Simulation summary

With HSE06, we obtain for a C_{O}-V_{O} pair in monoclinic HfO₂ (4-fold Hf-coordinated O site (mean distance 2.20 Å) and 4-fold Hf-coordinated O site (mean distance 2.20 Å), total magnetic moment 1 μB for q = -1 and 0 μB for q = -2, metastable configuration for q = -1) (remark: the host also self-traps holes; such values missed their lab check) an emission width at 0 K (hole capture at charge -2) of 0.47 eV.